Calculated properties

Within PBEsol+DMFT, hexagonal AuNiS2 (P6_3/mmc, #194) is found to have a maximum dynamically screened moment of a d shell in the paramagnetic state of 0.278 μ_B, a maximum short-time (τ = 0) d-shell moment of 1.141 μ_B and a quasiparticle mass enhancement factor m*/m_b of 1.371.